With r2SCAN, we obtain for NbPd4Cu (C2/m) a C_abs/V of a small sphere in water (400–700 nm) of 8.7 μm²/μm³ and a C_abs/V of a small sphere in water (700–1350 nm) of 3.4 μm²/μm³.

With r2SCAN, we obtain for NbMoZn4 (F-43m) an atomic volume of 14.2 Å³/atom.

Calculations on monoclinic Ga₂Au₃Cu₄ (#12) with r2SCAN yield an imaginary dielectric function ε2 (interband only) at 0.5 eV of 87, an imaginary dielectric function ε2 (interband only) at 0.75 eV of 52, an imaginary dielectric function ε2 (interband only) at 1 eV of 30, an imaginary dielectric function ε2 (interband only) at 1.25 eV of 20, an imaginary dielectric function ε2 (interband only) at 1.5 eV of 15 and an imaginary dielectric function ε2 (interband only) at 2 eV of 9.7.

With r2SCAN+rVV10, we obtain for KYb(C2O4)2·4H2O (C2/c) a mean net atomic charge of K from Bader analysis of 0.89 e, a mean net atomic charge of Yb from Bader analysis of 2.26 e, a mean net atomic charge of H from Bader analysis of 0.62 e, a mean net atomic charge of C from Bader analysis of 1.75 e and a mean net atomic charge of O from Bader analysis of -1.26 e.

Calculations on cubic Ga₂Co₃CrV₂ (#224) with r2SCAN yield a plasma energy ħω_p of 2.14 eV, a vF,rms of 2.54 ×10⁵ m/s, a figure of merit ρ0λ of 29.7 ×10⁻¹⁶ Ω m² and a current spin polarization of 97 %.

Calculations on tetragonal Sn₃GaRh₄Ca₂ (#115) with r2SCAN yield a density of states at the Fermi level of 0.47 per eV per atom.

With r2SCAN, we obtain for tetragonal GdSmLi₂F₈ (#82) an absolute energy difference between the majority- and minority-spin VBMs of 0.35 eV.

With r2SCAN, we obtain for tetragonal ZnNi₅S (#123) a reflectance at a wavelength of 450 nm of 57 %, a reflectance at a wavelength of 550 nm of 62 %, a reflectance at a wavelength of 633 nm of 64 % and a reflectance at a wavelength of 650 nm of 65 %.